Simulation summary

Crystal	Symmetry	System	Functional	Remark	Result
ScInN2	P4/mmm	(110) surface, 11.5 Å film	r²SCAN+SOC	-	electron affinity 3.66 eV
cubic Laves phase HfZn2	-	scandium substituting for hafnium, 1 in every 8 substituted	DFT-LDA	doubtful	electronic DOS in a window of about ±0.4 eV centered on the Fermi energy 0.911 states/eV per atom
Ga2AlBP4	Pm	-	DFT (PBE)	-	formation energy from the elements -0.32 eV per atom
SnGeSeTe	R3m, No. 160	-	DFT (PBEsol)	-	atomic volume 26.4 Å³ per atom
AlIn3Ga2Sb6	P1	-	DFT (PBE)	-	formation energy from the elements -0.12 eV per atom
BiSbTe3	R3m, No. 160	freestanding sheet, 3 ML	HSE06@PBE	doubtful	E_vac − E_VBM 4.83 eV
hcp Ag	-	(0001) surface plane, 7.2 Å thick	DFT (PBEsol)	doubtful	electronic DOS in a window of about ±0.2 eV centered on the Fermi energy 0.312 states/eV per atom
Mn3Fe	Pm-3m, No. 221	-	DFT (PBEsol)	-	bulk modulus 315 GPa